Task: estimate the ωB97M-V//ωB97X-D3(BJ) result for an intermediate of the gas-phase ligand exchange WOF4 + AlI3 → WOF3I + AlFI2 (singlet, with both the old and the new bonds, off the path) (remark: not checked against measurements).
Answer: ΔH_298 with respect to the isolated reactants -83.6 kJ mol⁻¹

Q: What does r2SCAN-D4//ωB97X-D3(BJ) give for the gas-phase ion-pair formation e⁻ + Co(CO)2(NO)(PMe3) → Co(CO)2(NO)⁻ + PMe3⁺ + e⁻ (remark: not checked against measurements)?
A: The thermodynamic threshold (T = 0 K) is 7.67 eV.

Q: What does r2SCAN+rVV10 give for N2 adsorbed on bare Cu(100) (coverage 0.99 per nm², intact) (remark: this method missed its lab check)?
A: The energy of adsorption, negative when adsorption is favorable is -0.27 eV.

Task: estimate the r2SCAN+rVV10 result for the etch step (*O)SiF3 + HF(g) → *OH + SiF4(g) (HF breaking the last Si-O back bond, with a neighbouring group of the surface as the proton's relay; once the site has reacted with 2 HF; the site also has a dative bond to *NH2) on NH₂/OH/NH-terminated a-Si₂N₂O (1.7, 3.4 and 3.4 groups/nm², respectively) (reacting Si with initial Si–F 1.64, 1.64, 1.67 Å, Si–N 1.74 Å and Si–O 1.77 Å, 1.77 Å bond cleaved, 1.18 nm² supercell) (remark: its edge-sharing tetrahedra may be unusually reactive; one patch of a glass that a learned potential made; one site of one small amorphous model; other bonds change too; the reference surface relaxed to a lower form; the surface is metastable, as it has a lower form).
Answer: vacuum-referenced energy of the slab's highest occupied state after reaction and desorption of any volatile product -4.98 eV, position of the slab's lowest empty electronic level after the step and loss of any gaseous product (vacuum level set to zero) -0.71 eV and change in supercell dipole along the outward surface normal, from the pre-reaction surface to the post-reaction surface free of gaseous products 0.73 e Å